Computed values

According to r2SCAN's harmonic phonons, and in part a learned potential's expansion of a structure that it relaxed and DFT didn't, Bi2Si3O9 [P63/m] has a ΔE_g(ZPR) with r²SCAN phonons of -477 meV, a zero-point plus thermal band-gap renormalisation at 300 K (r²SCAN phonons) of -623 meV and a rate of band-gap change with temperature around 300 K, using r2SCAN lattice dynamics of -0.822 meV/K.